First-principles data

α-quartz SiO2(0001) covered with geminal silanols at a density of 9.7 nm⁻², band of the antisymmetric Hf-Cl stretch of Cl bonded to Hf (2 modes per cell) at the reacting site after the step O-H* + HfCl4 → O-HfCl3* + HCl, 1.4 nm² per periodic cell by r2SCAN+rVV10 (remark: such values missed their lab check in r2SCAN+rVV10; the product may have lower forms; less sure, as it couples to atoms that were held) -> intensity-weighted centroid of the harmonic frequencies 368 cm^-1, ν̃_harm with H replaced by ²H 367 cm^-1